## γ-TiCu (space group P4/nmm), neutral Ti vacancy, 32-atom cell
PBEsol results
density of states within about 0.4 eV of the Fermi level: 0.731 states/eV per atom

## dhcp cobalt metal (0001) surface, 6.0 Å film
PBEsol results
surface energy: 2.53 J/m2
measured: Co (Fm-3m): mean surface energy = 1.95 J/m² (solid-vapour, near melting point)